Simulation summary

Q: What does r²SCAN give for AlBiNb$_{6}$ in I4/mmm?
A: The net magnetic moment μ is 0.00 μ_B/atom.

Q: What does r2SCAN+rVV10 give for K$_{2}$MgTe$_{2}$ in Ibam?
A: The incompressibility is 19 GPa.